Compound & Space group & Functional & Remark & Electron MFP at 300 K (r²SCAN, incl. SOC correction if any) [nm] & Phonon-limited electrical resistivity at 300 K (r2SCAN, including any spin-orbit correction) [μΩ-cm] \\
\hline
Cs$_{6}$SCl & No. 12 & phonons alone in r2SCAN, at 300 K & relaxed again to a b axis 7% longer than its try's & 17.4 & 34.37 \\